Computed values

When CoTi₄C₄ (P4/nmm, #129) is calculated with GGA-PBEsol, the ρ_calc is 5.46 g/cc, the E_hull (compound itself excluded from the hull) is 42 meV/atom and the total density of states (TDOS) at EF is 0.34 per eV per atom.
When Cu3ZrO4 (P1) is calculated with r²SCAN, the ρ_calc is 6.21 g/cc, the E_hull (compound itself excluded from the hull) is 64 meV/atom, the cohesive energy Ec is 5.32 eV/atom and the total density of states (TDOS) at EF is 0.05 per eV per atom.
We ran r²SCAN on AgZr₂Si (I4/mmm, #139) and found that its ρ_calc is 7.05 g/cc, its E_hull (compound itself excluded from the hull) is 300 meV/atom, its cohesive energy Ec is 5.05 eV/atom and its total density of states (TDOS) at EF is 0.51 per eV per atom.
When SnCrAuTe₅ (P2₁/m, #11) is calculated with r²SCAN+rVV10, the ρ_calc is 7.66 g/cc, the E_hull (compound itself excluded from the hull) is 64 meV/atom, the cohesive energy Ec is 3.14 eV/atom and the total density of states (TDOS) at EF is 0.41 per eV per atom.
We ran r²SCAN on RhSc₂O₅ (R-3m, #166) and found that its ρ_calc is 4.11 g/cc, its E_hull (compound itself excluded from the hull) is 240 meV/atom, its cohesive energy Ec is 5.99 eV/atom and its total density of states (TDOS) at EF is 0.24 per eV per atom.
We ran r²SCAN on Sn₃Au₂Mn (P3m1, #156) and found that its ρ_calc is 9.23 g/cc, its E_hull (compound itself excluded from the hull) is 18 meV/atom, its cohesive energy Ec is 3.47 eV/atom and its total density of states (TDOS) at EF is 0.27 per eV per atom.
When Co₄ThSi (P-6m2, #187) is calculated with r²SCAN, the ρ_calc is 9.62 g/cc, the E_hull (compound itself excluded from the hull) is 120 meV/atom, the cohesive energy Ec is 5.12 eV/atom and the total density of states (TDOS) at EF is 0.98 per eV per atom.
In experiments on TaAs2 (C2/m), the density is 10.34 g/cm³ (NbAs2 type, X-ray density, X-ray diffraction). We ran r²SCAN on TaAs2 (C2/m) and found that its ρ_calc is 10.14 g/cc, its E_hull (compound itself excluded from the hull) is -113 meV/atom, its cohesive energy Ec is 5.10 eV/atom and its total density of states (TDOS) at EF is 0.07 per eV per atom.
When SnSi₆ (C2/m, #12) is calculated with r²SCAN, the ρ_calc is 3.14 g/cc, the E_hull (compound itself excluded from the hull) is 45 meV/atom, the cohesive energy Ec is 4.42 eV/atom and the total density of states (TDOS) at EF is 0.07 per eV per atom.
When Na9ZnFe10Se12S8 (I-4) is calculated with r²SCAN+rVV10, the ρ_calc is 3.63 g/cc, the E_hull (compound itself excluded from the hull) is 52 meV/atom and the cohesive energy Ec is 3.72 eV/atom.
When NiHf₄B (P-6, #174) is calculated with r²SCAN, the ρ_calc is 12.72 g/cc, the E_hull (compound itself excluded from the hull) is 204 meV/atom, the cohesive energy Ec is 6.28 eV/atom and the total density of states (TDOS) at EF is 0.97 per eV per atom.
When Fe2Be (Cmcm) is calculated with GGA-PBEsol, the ρ_calc is 6.87 g/cc, the E_hull (compound itself excluded from the hull) is 64 meV/atom and the total density of states (TDOS) at EF is 0.64 per eV per atom.